YbHfIr$_2$ in P4/mmm by r2SCAN meta-GGA → ΔH$_f$ -0.9 eV/atom
Ba$_3$Au$_4$Ge$_2$ in C2/m by r2SCAN meta-GGA → wavelength of the reflectance dip 390 nm, reflectance R(λ$_{dip}$) 24 %
Ti2TaSb in P4/mmm by r2SCAN meta-GGA (remark: metallic, and in good metals electrons carry most of the heat) → Wiedemann–Franz electronic thermal conductivity at 300 K 30 W/mK, K/G 1.81, longitudinal wave speed c$_L$ 5.22 km s⁻¹, transverse sound velocity 2.94 km s⁻¹, average sound speed v$_{avg}$ 3.27 km s⁻¹, Debye temperature T$_D$ 372 K, κ$_L$,min 0.90 W/mK
HgSbAs in R3m by r²SCAN+rVV10 → interband contribution to ε$_2$ at 0.5 eV 0.00, interband contribution to ε$_2$ at 0.75 eV 0.10, interband contribution to ε$_2$ at 1 eV 5.4, interband contribution to ε$_2$ at 1.25 eV 6.4, interband contribution to ε$_2$ at 1.5 eV 7.3, interband contribution to ε$_2$ at 2 eV 13
ABW-type CsAlSiO$_4$ by r2SCAN meta-GGA → shear modulus 29.1 GPa, Young modulus 73.5 GPa, Poisson's ratio 0.26, density ρ 3.65 g/cm3, bulk modulus B 48.8 GPa, universal anisotropy index (5G_V/G$_R$ + K$_V$/K$_R$ − 6) 2.5; vs lab value: bulk modulus = 42 GPa (ABW framework type zeolite, orthorhombic, 298 K, third-order Birch-Murnaghan fit, synchrotron powder X-ray diffraction)
Ba4LuMn3O12 in R-3m by r²SCAN+U → saturation magnetization 0.085 T, P(E$_F$) 95 %
CH$_3$NH$_3$C$_4$H$_5$O$_6$ in P1 by HSE06 hybrid DFT → calculated band gap 6.1 eV
K$_3$Rh(C$_2$O$_4$)$_2$Cl$_2$·4H$_2$O in C2/m by r2SCAN meta-GGA → b-axis hole effective mass 4.7 m_e, hole mass 26° off the ab-plane normal 5.0 m_e
HfRh$_4$Zn$_3$ in R$\bar{3}$m by r2SCAN meta-GGA → color coordinate L* 76, a* (CIELAB colour) 2, yellowness (b*) 4, CIE 1976 a,b chroma 4
CaBiO2F in P21/m by r2SCAN meta-GGA → principal EFG component V$_{zz}$ at the Ca site 3.02 ×10²¹ V/m², η of the EFG at Ca 0.47, Ca NQCC (absolute value) 2.98 MHz, highest Ca NQR frequency 0.624 MHz, principal EFG component V$_{zz}$ at the Bi site -61.0 ×10²¹ V/m², η of the EFG at Bi 0.30
V$_2$CoRhGe$_2$ in Pm by r2SCAN meta-GGA → 4s-projected electron count per Ge site in the occupied bands 1.4, germanium 4s band centre (filled states only, valence band top at zero) -8.96 eV, 4p-projected electron count per Ge site in the occupied bands 3.1, germanium 4p band centre (filled states only, valence band top at zero) -3.06 eV
TlCuHgCl$_5$ in C2/c by r²SCAN+U+rVV10 → magnitude of the spin contribution to the copper magnetic moment in the presence of SOC 0.58 μ_B